* CoTeS (P3m1), sheet, 4 layers: r2SCAN+rVV10 cleavage energy 0.6 J m⁻²
* Mg$_{4}$SnTeSe$_{4}$ (Cm, #8): DFT-HSE06 (remark: doubtful: the cell and its end members may not have kept one structure) mixing enthalpy with respect to Imm2 Mg$_{4}$SnTe$_{5}$ and Imm2 Mg$_{4}$SnSe$_{5}$ 6.601 meV atom⁻¹
* trirutile-type MgBi$_{2}$O$_{6}$, P$_{O}$ center (site 2 of 2), 1 in every 24 substituted: DFT-HSE06 calculated occupied-unoccupied gap 0.000 eV
* PdNiGe (P4/nmm, #129), Ge$_{Pd}^{0}$ center, supercell size: 24 atoms: DFT-r2SCAN (remark: doubtful: the result may have an error that comes from the set-up or the analysis) average outward displacement of the defect's nearest neighbors 0.041 Å
* Ge4C (P-1), Ga substituting for Ge (site 1 of 4), 1 in 24: r2SCAN+SOC density of states within about 0.4 eV of the Fermi energy 0.095 states/eV per atom
* La$_{3}$FeGa$_{3}$Ge$_{2}$(10$\bar{1}$0) surface (P$\bar{6}$2m, #189), 18.5-Å-thick slab: DFT-PBEsol density of states within about 0.2 eV of the Fermi energy 0.443 states/eV per atom
* GdBiO$_{4}$(001) surface (P2$_{1}$/c, #14), 7.7-Å-thick slab: DFT-HSE06 magnetic moment 1.2 μB/atom
* Rb2PdH4 (P42/mnm), (100) surface, 5.8 Å film: BEEF-vdW VBM depth below vacuum 4.5 eV